DFT results

Task: estimate the HSE06 result for a complex of carbon replacing oxygen and carbon replacing oxygen in corundum (alumina) (charge 0, spin 1, about C1 symmetry, nucleus: Al with 5 O at 1.86 to 2.01 Å and 1 C at 1.98 Å, 1.98 Å from the atom with the most spin, mean of 2 alike).
Answer: ²⁷Al quadrupolar coupling constant -7.46 MHz, asymmetry parameter η 0.78, Voronoi spin population of the atom 0.067 electrons, spin-up minus spin-down s occupation in the atom's PAW sphere 0.017 electrons, Np↑ − Np↓ in the atom's PAW sphere 0.025 electrons and atomic d spin population ρd (PAW sphere) 0.012 electrons